r2SCAN+rVV10 on rescaled PBEsol geometries predicts that the (433) surface of W (space group Im-3m) (unreconstructed, vicinal to (211)) (remark: not checked against measurements) has a work function Φ of 4.2 eV. In the lab, it shows a work function of 4.2 eV ((433) face).
DFT-r2SCAN gives a (101̄1)-oriented surface of Re (space group P6₃/mmc) (16.8 Å slab, cut between atomic planes 1.75 Å apart, reconstructed in a cell of 5.24 × 5.51 Å at 105°) (remark: in r2SCAN the structure is unstable, or nearly so, even before it's strained) a work function Φ of 5.1 eV. As measured, Re (hcp, P63/mmc) has a work function of 4.95 eV (polycrystal, approximate).
LDA on rescaled PBEsol geometries gives a (354)-oriented surface of Co (space group Fm3̄m) (vicinal to (111), no surface reconstruction) (remark: not checked against measurements) a work function Φ of 5.1 eV. As measured, Co (fcc, Fm-3m) has a work function of 5 eV.
r2SCAN+rVV10 on rescaled PBEsol geometries gives the (5 1̄ 1)-oriented surface of Ni (space group Fm3̄m) (vicinal to (100), no surface reconstruction) (remark: not checked against measurements) a work function Φ of 4.8 eV.